r2SCAN+D4 run on Si2NHCl6 in Cm finished: formation energy from the elements = -1.3 eV per atom
DFT-PBE run on Cr3O2(BO3)2 in P-1 finished: cell volume per atom = 9 A^3/atom